First-principles data

monoclinic GaTe [#12]; optB86b-vdW; formation energy: -0.3 eV/atom; vs measured: formation enthalpy = -78 kJ/mol (298 K, calorimetry)
NaAsSe2 [Pbca]; vdW-DF-cx; formation energy: -0.5 eV/atom